DFT results

PBE+D3(BJ) predicts that AlB₃N₄ [No. 44] has an E_form of -0.82 eV per atom.
MACE-MPA-0 (machine-learned potential) gives Cu₂CN₂ [No. 139] (-2.25% biaxial strain in the (100) plane) (remark: without LO-TO splitting) a maximum zone-center phonon frequency (no LO-TO splitting) of 1933 cm-1.
GGA-PBE gives a two-dimensional structure of CoBi₂Te₄ a net magnetization of 0.14 μB per atom.
GGA-PBE predicts that KScTi2O6 [Amm2] (on the lattice of KScZr2O6) has a mean nearest-neighbour distance of 1.963 angstrom and an average nearest-neighbor distance at the 6-coordinate Ti site of 2.128 angstrom.
r²SCAN predicts that Ti₂GeSi₃ [No. 21] (+1.5% uniaxial strain along [001]) has an atomic volume of 14.6 Å³/atom.
MACE-MPA-0 (machine-learned potential) gives BaCa2Ti3O9 [Cmmm] a minimum optical phonon frequency ω_min at the Γ point (imaginary modes negative) of -154.5 cm-1.
GGA-PBE predicts that YPdAlO4 [I4mm] has an atomic volume of 12.8 Å³/atom.
TPSS predicts that La2FeAlO6 [P4/mmm] (remark: doubtful: it includes the strain energy of another functional's geometry) has an E_form of -2.92 eV per atom.